First-principles data

formula, symmetry, system, method, remark, result
PbFCl-type HoSF, -, "(1 0 0) surface, film 5.6 angstroms in thickness", r2SCAN, doubtful: the cell isn't fully relaxed, largest on-site spin moment 3.918 Bohr magnetons
TaNbCrRu, -, "thin (110)-oriented layer, roughly 11 Å in thickness, outermost Cr sites occupied by Mn", PBEsol, -, E_vac − EF 4.62 eV
orthorhombic Pd6Cu5Ge, No. 65, "(0 1 0) surface, film 6.3 angstroms in thickness", r2SCAN+D3(BJ)-ATM, doubtful: it includes the strain energy of another functional's geometry, γ_surf 1.84 J m-2
tetragonal CaNiAsN, No. 129, "strontium-for-calcium substitution, 1 in every 8 substituted", PBEsol, -, average DOS within approximately ±0.4 eV of the Fermi level 0.378 states/eV per atom
Ti2Ag3, I4/mmm, -, HISS, -, computed bandgap 0.00 eV
Ta2VRu5, Pbam, -, SCAN, -, average DOS within approximately ±0.4 eV of the Fermi level 0.482 states/eV per atom
FeCo6Pd, P3m1, "(11-20) surface, 3.8 Å film", HSE06, doubtful: it includes the strain energy of another functional's geometry, γ_surf 1.60 J m-2
hexagonal CuZnAs, No. 186, "(11-20) surface, film 4.1 angstroms in thickness", PET-OMat-S (machine-learned potential), -, γ_surf 0.34 J m-2
rhombohedral Ba2Rh2Zn, No. 166, "(11-20) surface, film 8.9 angstroms in thickness", r2SCAN, -, γ_surf 0.65 J m-2
monoclinic MgCd2Se3, No. 8, "phosphorus-for-selenium substitution (site 2 of 6), 1 in every 12 substituted", r2SCAN, -, substitution energy 2.49 eV
rhombohedral Cu3VS3Se, No. 160, "bromine-for-sulfur substitution, 1 in every 12 substituted", r2SCAN, -, total magnetization of the cell 1 Bohr magnetons; largest on-site spin moment 0.994 Bohr magnetons
orthorhombic La2Co5B4, No. 69, "rhodium-for-cobalt substitution (site 2 of 3), 1 in every 15 substituted", r2SCAN+rVV10, -, substitution energy -0.66 eV
trigonal Nb2WSe2Te4, No. 156, "neutral tungsten on the tellurium site (site 4 of 4), 36-atom host supercell", TM, -, average DOS within approximately ±0.4 eV of the Fermi level 0.501 states/eV per atom
rhombohedral AlIn3Ge4O14, No. 166, -, TM, -, me* 0.21 m0
Sc3SiN, P4/mbm, "(100) surface, 6.0 Å film", BEEF-vdW, -, computed bandgap 0.00 eV
tetragonal HfZrZn2, No. 123, "neutral carbon interstitial defect, 32-atom host supercell, chemical potentials taken from the elemental phases", r2SCAN+SOC, -, defect formation energy 0.09 eV
orthorhombic La2CoO4, -, "sulfur-for-oxygen substitution (6-fold site), 1 in every 16 substituted", HSE06, doubtful: the cell isn't fully relaxed, total magnetization of the cell 10 Bohr magnetons; largest on-site spin moment 2.652 Bohr magnetons
Pt6Cu5Al, C2/m, -, r2SCAN+rVV10, -, average DOS within approximately ±0.4 eV of the Fermi level 0.567 states/eV per atom
tetragonal Zn5SSe2Te2, No. 119, "(1 0 0) surface, film 4.1 angstroms in thickness", PET-OMAD-S (machine-learned potential), -, γ_surf 0.30 J m-2
tetragonal Y2Pd9Te, No. 123, "bismuth-for-yttrium substitution, 1 in every 4 substituted", PBEsol, -, average DOS within approximately ±0.4 eV of the Fermi level 0.503 states/eV per atom
orthorhombic Cs4AuBr3, No. 65, "neutral bromine on the gold site, 32-atom host supercell, chemical potentials taken from the elemental phases", vdW-DF3-opt1, -, defect formation energy -3.63 eV
tetragonal FePd6In, No. 123, "ruthenium-for-iron substitution, 1 in every 4 substituted", PBEsol, -, substitution energy 0.95 eV
monoclinic Ga2AlB5N8, No. 6, "neutral boron vacancy defect (site 2 of 5), 32-atom host supercell, chemical potentials taken from the elemental phases", PET-OMat-S (machine-learned potential), -, defect formation energy 6.01 eV
triclinic CsSnSe3, No. 2, "(1 0 0) surface, film 5.9 angstroms in thickness", r2SCAN, -, ionization potential 4.99 eV